Ca2Hf3O8 (C2/m) (gap: HSE06, wavelength: 589, thickness: 500) was studied in r2SCAN with independent particles and HSE06's gap, at 589 nm, where its index of refraction at λ = 589 nm (if hν is below the direct bandgap) equals 1.91 and its double refraction at 589 nm (if that is longer than the direct-gap wavelength) equals 0.089.